Al8As7Sb (#216), palladium-on-aluminum substitution, ordered-alloy host, Wyckoff position 16e, coordinated by 3 As and 1 Sb (mean bond length 2.49 Å) by DFT-r2SCAN → shortest Pd–As bond length, q = +1 2.44 Å, displacement of Pd from the lattice site in charge state +1 0.20 Å, shortest Pd–As bond length, q = 0 2.45 Å, displacement of Pd from the lattice site in charge state 0 0.19 Å, shortest Pd–As bond length, q = -2 2.45 Å, displacement of Pd from the lattice site in charge state -2 0.29 Å